Simulation summary

Task: estimate the r2SCAN result for the F-doped (11-21)[1-100] symmetric tilt grain boundary in hcp Ru (solute in place of Ru, solute density per area 1.19 nm⁻²).
Answer: minimum F-Ru internuclear distance 2.19 Å, Bader charge qB of the F impurity -0.70 e and expansion normal to the boundary relative to the clean boundary -0.01 Å